Calculated properties

WC gives a sheet of GaB3N2P2 (+1% uniaxial strain in its plane, at right angles to a shortest lattice vector) an ionization potential of 5.18 eV. DFT-PBEsol gives Au2In2Sb (No. 156) (P = 1 GPa) a volume of 23.5 Å3/atom. DFT-HSE06 predicts that AgMgP (No. 129) (remark: without LO-TO splitting) has a highest phonon wavenumber at q = 0 (without LO–TO splitting) of 333 cm^-1. MACE-MPA-0 (machine-learned potential) gives La2VAlO6 (P4/mmm) a Hill-averaged shear modulus GH of 86.07 GPa, a Young's modulus (Voigt–Reuss–Hill average) of 223.4 GPa, an elastic modulus C11 of 306.5 GPa, an elastic modulus C12 of 120.9 GPa, an elastic modulus C13 of 127.4 GPa and an elastic modulus C33 of 294.4 GPa. DFT (LDA) predicts that B4MgSi (No. 191) (remark: doubtful: it includes the strain energy of another functional's geometry) has a formation energy from the elements of 0.12 eV per atom. DFT-PBEsol gives δ-Al3Ni2 (P-3m1) a volume of 13.5 Å3/atom. PET-OMAD-S (machine-learned potential) gives C2N5Nb7 (No. 71) a volume of 10.7 Å3/atom. DFT-HSE06 predicts that HfLiRhSn (No. 216) has a calculated direct band gap of 2.359 eV and a hole eff. mass (directional harmonic avg.) of 0.517 m_e.